First-principles data

* Zr$_3$Rh$_2$In$_3$ in P$\bar{6}$2m: r²SCAN permittivity at 633 nm (ε1) -0.02, permittivity at 633 nm (ε2) 25
* Ca$_2$LaGeN in P4/mmm: r²SCAN permittivity at 633 nm (ε1) 10, permittivity at 633 nm (ε2) 8.3
* ZrZnAl$_4$ in Cmmm: r²SCAN permittivity at 633 nm (ε1) -0.72, permittivity at 633 nm (ε2) 42
* Au$_2$AsTe in Cm: r²SCAN+rVV10 permittivity at 633 nm (ε1) 7.8, permittivity at 633 nm (ε2) 12
* BaMg4In8 in I4/mmm: r²SCAN permittivity at 633 nm (ε1) -19, permittivity at 633 nm (ε2) 26
* Y$_3$Zn$_3$Al in C2/m: r²SCAN permittivity at 633 nm (ε1) -6.5, permittivity at 633 nm (ε2) 12
* MgIrSb in F$\bar{4}$3m: r²SCAN permittivity at 633 nm (ε1) -1.9, permittivity at 633 nm (ε2) 8.3
* Hf$_2$TaN$_4$ in Fd$\bar{3}$m: r²SCAN permittivity at 633 nm (ε1) 2.4, permittivity at 633 nm (ε2) 1.7
* Ta4Nb5Pd in P4/mmm: r²SCAN permittivity at 633 nm (ε1) -11, permittivity at 633 nm (ε2) 22
* Sc$_3$MgC in P6$_3$/mmc: r²SCAN permittivity at 633 nm (ε1) 0.62, permittivity at 633 nm (ε2) 13
* Pd12PtBi3 in P4/mmm: r²SCAN permittivity at 633 nm (ε1) -6.9, permittivity at 633 nm (ε2) 33
* Ni3Pt in I4/mmm: r²SCAN permittivity at 633 nm (ε1) -14, permittivity at 633 nm (ε2) 24
* SrPd$_3$Ag$_2$ in P6/mmm: r²SCAN permittivity at 633 nm (ε1) -5.3, permittivity at 633 nm (ε2) 17
* La$_6$MgRu$_2$ in C2/m: r²SCAN permittivity at 633 nm (ε1) 0.04, permittivity at 633 nm (ε2) 23
* SrIn$_3$ in Pmmn: r²SCAN permittivity at 633 nm (ε1) -4.0, permittivity at 633 nm (ε2) 25
* Y2RuPt in P4/mmm: r²SCAN permittivity at 633 nm (ε1) -4.4, permittivity at 633 nm (ε2) 16
* La$_2$AgGa$_7$ in P$\bar{4}$m2: r²SCAN permittivity at 633 nm (ε1) -2.1, permittivity at 633 nm (ε2) 29
* CaMgGa$_2$Al$_2$ in P$\bar{3}$m1: r²SCAN permittivity at 633 nm (ε1) -6.8, permittivity at 633 nm (ε2) 27
* SrNi3Au2 in P6/mmm: r²SCAN permittivity at 633 nm (ε1) -4.8, permittivity at 633 nm (ε2) 18
* Ba5SnI4 in I4/m: r²SCAN+rVV10 permittivity at 633 nm (ε1) 1.4, permittivity at 633 nm (ε2) 4.7
* MgRh2Zn6 in C2/m: r²SCAN permittivity at 633 nm (ε1) -4.5, permittivity at 633 nm (ε2) 15
* ErRh2B2C in I4/mmm: r²SCAN permittivity at 633 nm (ε1) 2.3, permittivity at 633 nm (ε2) 18
* Ta$_4$Mn$_3$Fe in Pmmm: r²SCAN permittivity at 633 nm (ε1) 18, permittivity at 633 nm (ε2) 33
* Y$_4$SnBi$_3$ in Pm$\bar{3}$m: r²SCAN+rVV10 permittivity at 633 nm (ε1) 5.4, permittivity at 633 nm (ε2) 9.4